Computed values

At the DD-PBE0 on HSE06 geometries level, N on O's site next to N on O's site in monoclinic HfO2 (space group P21/c) (charge +1, spin 1/2, on the O site with 3 Hf at a mean 2.08 Å and the O site with 3 Hf at a mean 2.08 Å, about C1 symmetry, nucleus: Hf with 6 O at 2.05 to 2.25 Å and 1 N at 2.19 Å, 2.19 Å from the atom with the most spin) (remark: the isotropic part lacks core polarization) shows an A_iso(¹⁷⁷Hf) of -10.1 MHz and a dipolar ¹⁷⁷Hf hyperfine coupling constant T (A∥ = a_iso + 2T) of 0.76 MHz.